Calculated properties

Calculations on WAl5 (P6322) with HISS yield a density of states within about 0.4 eV of the Fermi energy of 0.140 states/eV per atom.

Calculations on a neutral C interstitial in TaMo7 (P4/mmm) (32-atom cell) with hybrid DFT (HSE06) yield a density of states within about 0.4 eV of the Fermi energy of 0.433 states/eV per atom.

Calculations on tetragonal La₃Pd₁₂Ti (#123) with GAM yield a density of states within about 0.4 eV of the Fermi energy of 0.308 states/eV per atom.

With DFT-PBEsol, we obtain for a nitrogen atom occupying a boron lattice site (N_B) in tetragonal B₂Ir₅Mg₂Ti (#127) (1 in every 8 substituted) a density of states within about 0.4 eV of the Fermi energy of 0.221 states/eV per atom.